Simulation summary

With HSE06-D3//r2SCAN+rVV10, we obtain for Pt(MeCp)Me3 adsorbed on hydroxylated monoclinic HfO2(-111), with 2.3 terminal OH and 2.3 bridging OH per nm² (associative (non-dissociative) adsorption at 0.76 nm⁻²) (remark: not checked against measurements) an adsorption energy (negative if bound) of -1.20 eV.
With HSE06-D3//r2SCAN+rVV10, we obtain for HCl adsorbed on β-Si3N4(0001) with 6.0 NH2 and 6.0 NH per nm² (coverage 0.67 per nm², intact) (remark: not checked against measurements; at best metastable, as a reacted form is lower in r2SCAN+rVV10) an adsorption energy (negative if bound) of -0.16 eV.
With ωB97M-V//r2SCAN+rVV10, we obtain for H₂ adsorbate on the (0001) surface of α-quartz SiO₂ with a geminal silanol coverage of 9.7 per nm² (associative (non-dissociative) adsorption at 0.70 nm⁻²) (remark: the same calculation in r2SCAN+rVV10 missed its lab check) an adsorption energy (negative if bound) of -0.08 eV.
With RPBE-D3//r2SCAN+rVV10, we obtain for AlCl₃ on clean Si₀.₅Ge₀.₅(100)-p(2×2) with buckled dimers (associative (non-dissociative) adsorption at 0.82 nm⁻²) (remark: the same calculation in r2SCAN+rVV10 missed its lab check; one random arrangement of the alloy; counts from the monomer, though the vapour can be largely dimers) an adsorption energy (negative if bound) of -1.69 eV.
Calculations on the AlH₂(acac)/Ir(111) adsorption system (acac: acetylacetonate) with RPBE//rev-vdW-DF2 (remark: the same calculation in rev-vdW-DF2 missed its lab check; a bond is so stretched that an adsorbate may be little more than its pieces) yield an adsorption energy (negative if bound) of -2.73 eV and a formation energy (against Al(s), CH4(g), H2O(g) and H2(g)) of 2.45 eV.
With rev-vdW-DF2//r2SCAN+rVV10, we obtain for TaCl₅(ads) on a-Al₂O₃, OH site density 7.2 /nm² (associative (non-dissociative) adsorption at 0.90 nm⁻²) (remark: not checked against measurements; one small patch, and a learned potential made the glass; the surface is metastable, as it has a lower form; a bond of the surface opens) an adsorption energy (negative if bound) of -1.80 eV.
With rev-vdW-DF2, we obtain for Cu(111) with adsorbed C₂H₂ (remark: this method missed its lab check) an adsorption energy (negative if bound) of -1.47 eV and a formation energy (against CH4(g) and H2(g)) of 3.03 eV.
Calculations on RuCp2 adsorbed on TiN(111), with a full layer of NH in the places of the next N (associative (non-dissociative) adsorption at 1.08 nm⁻²) with RPA@PBEsol//r2SCAN+rVV10 (remark: not checked against measurements; an idealized termination) yield an adsorption energy (negative if bound) of -0.54 eV.
With r2SCAN+rVV10//rev-vdW-DF2, we obtain for NH3 adsorbed on Mo(110) precovered with 1.7 C6H6 per nm² (1.75 nm² cell) (remark: the same calculation in rev-vdW-DF2 missed its lab check on clean surfaces) an adsorption energy (negative if bound) of -0.91 eV.
With rev-vdW-DF2//r2SCAN+rVV10, we obtain for HCl adsorbed on zinc-blende ZnS(110), with one H2S for each top Zn, a third of them split into SH and H (associative (non-dissociative) adsorption at 0.82 nm⁻²) (remark: not checked against measurements; the surface is metastable, as it has a lower form; at best metastable, as a reacted form is lower in r2SCAN+rVV10) an adsorption energy (negative if bound) of -0.43 eV.
Calculations on hexafluoroacetylacetone (enol) adsorbed on 4H-SiC(0001), with one OH on each top Si atom (associative (non-dissociative) adsorption at 1.02 nm⁻²) with r2SCAN+rVV10 (remark: not checked against measurements; an idealized termination) yield an adsorption energy (negative if bound) of -0.71 eV.
Calculations on benzene adsorbed on hydroxylated anatase TiO2(001), with 4.7 terminal OH per nm² (associative (non-dissociative) adsorption at 0.78 nm⁻²) with rev-vdW-DF2//r2SCAN+rVV10 (remark: not checked against measurements; the real surface's reconstruction is left out) yield an adsorption energy (negative if bound) of -0.47 eV.
With r2SCAN+rVV10//rev-vdW-DF2, we obtain for IrI₃/IrSi(011), Si-terminated, axes b < a < c (remark: the same calculation in rev-vdW-DF2 missed its lab check) an adsorption energy (negative if bound) of -5.63 eV and a formation energy (against Ir(s), HI(g) and H2(g)) of -3.66 eV.
Calculations on cyclo[CH(CH2CH3)CH2CH2CH2CH2] adsorbed on Rh(211) with optB88-vdW//rev-vdW-DF2 (remark: the same calculation in rev-vdW-DF2 missed its lab check) yield an adsorption energy (negative if bound) of -1.11 eV and a formation energy (against CH4(g) and H2(g)) of 3.55 eV.
With HSE06-D3//r2SCAN+rVV10, we obtain for CH₃ adsorbed on the hydroxylated monoclinic ZrO₂ (-111) surface (4.5 bridging OH/nm²) (associative (non-dissociative) adsorption at 0.75 nm⁻²) (remark: not checked against measurements) an adsorption energy (negative if bound) of -0.43 eV.
Calculations on clean p(2×2) Ge(100) with tilted (buckled) surface dimers and adsorbed SiBr₄ (associative (non-dissociative) adsorption at 0.78 nm⁻²) with HSE06-D3//r2SCAN+rVV10 (remark: the same calculation in r2SCAN+rVV10 missed its lab check; at best metastable, as a reacted form is lower in r2SCAN+rVV10) yield an adsorption energy (negative if bound) of -0.81 eV.
With r2SCAN+rVV10, we obtain for Hf(OMe)4 adsorbed on Si(100)-(2×1), with one OH and one H on each dimer, and every OH on the same side of the row (associative (non-dissociative) adsorption at 0.85 nm⁻²) (remark: not checked against measurements; counts from the monomer, though the vapour can be largely dimers) an adsorption energy (negative if bound) of -1.29 eV.
With RPBE//rev-vdW-DF2, we obtain for atomic Cl adsorbed on Si-terminated C54-TiSi2(111) precovered with 3.7 N(CH3)2 per nm² (simulation cell of 1.36 nm² in the surface plane) (remark: the same calculation in rev-vdW-DF2 missed its lab check on clean surfaces) an adsorption energy (negative if bound) of -2.86 eV and a change in adsorption energy from the clean surface (positive if weaker) of 0.01 eV.
Calculations on WF₆ on the bare (10-10) surface of wurtzite ZnO (associative (non-dissociative) adsorption at 0.75 nm⁻²) with HSE06-D3//r2SCAN+rVV10 (remark: not checked against measurements; a bond of the surface opens) yield an adsorption energy (negative if bound) of -2.07 eV.
Calculations on RuCp2 adsorbed on a free monolayer of WS2 (associative (non-dissociative) adsorption at 0.72 nm⁻²) with HSE06-D3//r2SCAN+rVV10 (remark: not checked against measurements) yield an adsorption energy (negative if bound) of -0.66 eV.
Calculations on Ru(C6H6)(tmm) adsorbed on Ru(0001) precovered with 12.6 O per nm² (1.59 nm² cell, tmm: trimethylenemethane) with optB88-vdW//rev-vdW-DF2 (remark: the same calculation in rev-vdW-DF2 missed its lab check on clean surfaces; includes a transfer of charge that depends on the cell, and is probably overstated) yield an adsorption energy (negative if bound) of -1.25 eV.
With ωB97M-V//r2SCAN+rVV10, we obtain for HfCp(NMe2)3 adsorbed on bare β-Ga2O3(010) (associative (non-dissociative) adsorption at 0.73 nm⁻²) (remark: not checked against measurements; partly dissociated, with a bond stretched by over 18%; the surface is metastable, as it has a lower form; a bond of the surface opens) an adsorption energy (negative if bound) of -4.51 eV.
Calculations on MoF₄ on β-Mo₂N(001) with both Mo and N atoms in the terminating layer with rev-vdW-DF2 (remark: this method missed its lab check) yield an adsorption energy (negative if bound) of -5.36 eV and a formation energy (against Mo(s), HF(g) and H2(g)) of -4.99 eV.
Calculations on atomic F adsorbed on Ni-terminated δ-Ni2Si(100) (axes b < a < c) with optB88-vdW//rev-vdW-DF2 (remark: the same calculation in rev-vdW-DF2 missed its lab check) yield an adsorption energy (negative if bound) of -4.71 eV and a formation energy (against HF(g) and H2(g)) of -0.92 eV.
With rev-vdW-DF2, we obtain for adsorbed cyclic CH(SiI₃)CHCHCHCH on the NiSi(111) surface exposing both Ni and Si (remark: this method missed its lab check) an adsorption energy (negative if bound) of -2.12 eV and a formation energy (against HI(g), SiH4(g), CH4(g) and H2(g)) of 1.69 eV.
With r2SCAN+rVV10, we obtain for SiMe3Cl adsorbed on a free monolayer of MoS2 (associative (non-dissociative) adsorption at 0.72 nm⁻²) (remark: not checked against measurements) an adsorption energy (negative if bound) of -0.37 eV.
With RPBE//rev-vdW-DF2, we obtain for SiH2I2 adsorbed on Si-terminated PtSi(011) (axes b < a < c) precovered with 3.8 CH2CHCH2 per nm² (1.58 nm² cell) (remark: the same calculation in rev-vdW-DF2 missed its lab check on clean surfaces) an adsorption energy (negative if bound) of 0.52 eV.
Calculations on an otherwise bare GaN(10-10) slab with adsorbed ClSiMe3 (associative (non-dissociative) adsorption at 1.01 nm⁻²) with r2SCAN+rVV10 (remark: not checked against measurements; at best metastable, as a reacted form is lower in r2SCAN+rVV10) yield an adsorption energy (negative if bound) of -0.91 eV.
With optB88-vdW//rev-vdW-DF2, we obtain for Ni(111) with adsorbed H₂O (remark: the same calculation in rev-vdW-DF2 missed its lab check) an adsorption energy (negative if bound) of -0.46 eV.
With rev-vdW-DF2, we obtain for AlHCl2 adsorbed on Al-terminated θ-CuAl2(001) (remark: this method missed its lab check) an adsorption energy (negative if bound) of -1.72 eV and a formation energy (against Al(s), HCl(g) and H2(g)) of -3.39 eV.
Calculations on SiH₄ on H-covered Co(0001) (θ_H = 1 ML, fcc hollows) (associative (non-dissociative) adsorption at 1.19 nm⁻²) with r2SCAN+rVV10 (remark: not checked against measurements) yield an adsorption energy (negative if bound) of -0.21 eV.
With RPBE//rev-vdW-DF2, we obtain for [Al(CH₃CH(CH₂)CH₃)2F] adsorbed on the CoAl(110) slab with both Al and Co in its terminating layer (remark: the same calculation in rev-vdW-DF2 missed its lab check; some starts fell apart, so it may be short-lived) an adsorption energy (negative if bound) of -0.15 eV and a formation energy (against Al(s), CH4(g), HF(g) and H2(g)) of 4.89 eV.